{"compound": "splitting of adsorbed Al(CH₃CH(CH₂)CH₃)2Br into surface-bound Al(CH₃CH(CH₂)CH₃)2 and one bromine adatom on the aluminum-terminated (110) face of Al₃Ta", "method": "harmonic transition-state theory on rev-vdW-DF2", "remark": "this method missed its lab check on barriers", "log10 of the rate constant of the forward reaction in s⁻¹ at 200 °C": 10.1, "log10 of the rate constant of the forward reaction in s⁻¹ at 300 °C": 10.6, "log10 of the rate constant of the forward reaction in s⁻¹ at 400 °C": 10.9, "log10 of the reverse rate constant in s⁻¹ at 300 °C, per site at unit coverages": 11.4, "log10 of the reactive sticking coefficient at 300 °C": 0.0}
{"compound": "decomposition CH₂C(CH₂)NH₂* → CH₂C(CH₂)NH* + H* over Ni-terminated δ-Ni₂Si(100), indexed with b < a < c", "method": "harmonic transition-state theory on r²SCAN+rVV10//rev-vdW-DF2", "remark": "the same calculation in rev-vdW-DF2 missed its lab check on barriers", "log10 of the rate constant of the forward reaction in s⁻¹ at 200 °C": 0.9, "log10 of the rate constant of the forward reaction in s⁻¹ at 300 °C": 3.1, "log10 of the rate constant of the forward reaction in s⁻¹ at 400 °C": 4.7, "log10 of the reverse rate constant in s⁻¹ at 300 °C, per site at unit coverages": 5.9}
{"compound": "cyclo[CH(SiI₂)CHCHCHCH]* -> (Cp)* + SiI₂* on Si-terminated NiSi₂(111)", "method": "harmonic transition-state theory on optB88-vdW//rev-vdW-DF2", "remark": "the same calculation in rev-vdW-DF2 missed its lab check on barriers; a reactant or product has no intact minimum", "log10 of the rate constant of the forward reaction in s⁻¹ at 200 °C": -0.8, "log10 of the rate constant of the forward reaction in s⁻¹ at 300 °C": 1.7, "log10 of the rate constant of the forward reaction in s⁻¹ at 400 °C": 3.4}
{"compound": "the reaction CH3CH2C(C)O* → CH3CHC(C)O* + H* on Ru(10-15)", "method": "harmonic transition-state theory on rev-vdW-DF2", "remark": "this method missed its lab check on barriers", "log10 of the rate constant of the forward reaction in s⁻¹ at 200 °C": 10.1, "log10 of the rate constant of the forward reaction in s⁻¹ at 300 °C": 10.5, "log10 of the rate constant of the forward reaction in s⁻¹ at 400 °C": 10.8, "log10 of the reverse rate constant in s⁻¹ at 300 °C, per site at unit coverages": 6.4}
{"compound": "surface decomposition of SiBr₂* to SiBr* + Br* on the Si termination of tetragonal-phase WSi₂(112)", "method": "harmonic transition-state theory on RPBE//rev-vdW-DF2", "log10 of the rate constant of the forward reaction in s⁻¹ at 200 °C": 10.5, "log10 of the rate constant of the forward reaction in s⁻¹ at 300 °C": 10.8, "log10 of the rate constant of the forward reaction in s⁻¹ at 400 °C": 11.1, "log10 of the reverse rate constant in s⁻¹ at 300 °C, per site at unit coverages": 6.9, "log10 of the reactive sticking coefficient at 300 °C": 0.0}
{"compound": "the reaction Ta(CH3)3Cl2* → Ta(CH3)3Cl* + Cl* on Si-terminated TaSi2(10-12)", "method": "harmonic transition-state theory on optB88-vdW//rev-vdW-DF2", "remark": "the same calculation in rev-vdW-DF2 missed its lab check on barriers", "log10 of the rate constant of the forward reaction in s⁻¹ at 200 °C": 10.5, "log10 of the rate constant of the forward reaction in s⁻¹ at 300 °C": 10.9, "log10 of the rate constant of the forward reaction in s⁻¹ at 400 °C": 11.3, "log10 of the reverse rate constant in s⁻¹ at 300 °C, per site at unit coverages": 7.6, "log10 of the reactive sticking coefficient at 300 °C": -1.8}
{"compound": "cyclo[CH₂CH₂CH₂CH₂CH]* ⟶ cyclo[CH₂CH₂CH₂CHCH]* + H* on Al₃Ti(110) with Al termination", "method": "harmonic transition-state theory on optB88-vdW//rev-vdW-DF2", "remark": "the same calculation in rev-vdW-DF2 missed its lab check on barriers", "log10 of the rate constant of the forward reaction in s⁻¹ at 200 °C": 2.6, "log10 of the rate constant of the forward reaction in s⁻¹ at 300 °C": 4.4, "log10 of the rate constant of the forward reaction in s⁻¹ at 400 °C": 5.7, "log10 of the reverse rate constant in s⁻¹ at 300 °C, per site at unit coverages": 6.0}
{"compound": "reaction Co(acac)* + H* → Co* + Hacac* on Co(0001)", "system": "Hacac: acetylacetone (enol), acac: acetylacetonate", "method": "harmonic transition-state theory on RPBE//rev-vdW-DF2", "remark": "only an estimate, as no saddle converged", "common logarithm of the rate constant of the forward reaction in s⁻¹ per site, at 200 °C and unit coverages": -1.9, "common logarithm of the rate constant of the forward reaction in s⁻¹ per site, at 300 °C and unit coverages": 0.7, "common logarithm of the rate constant of the forward reaction in s⁻¹ per site, at 400 °C and unit coverages": 2.5, "log10 of the reverse rate constant in s⁻¹ at 300 °C, per site at unit coverages": 8.1}